Computed values

MgPd6Al8 (space group R-3), (11-23) surface / r2SCAN / electron work function: 4.26 eV
orthorhombic Nb4As3(0 1 0) surface (space group Cmcm) / r2SCAN / electron work function: 4.21 eV
orthorhombic TcScGe2 (space group Immm) / r2SCAN / D_calc: 7.22 g cm⁻³ / energy above the convex hull of competing phases: -8 meV atom⁻¹ / cohesive energy: 5.12 eV atom⁻¹ / Fermi-level density of states: 0.33 per eV per atom
orthorhombic Rh3Sr2P3(0 1 5) surface (space group Immm) / r2SCAN / electron work function: 3.67 eV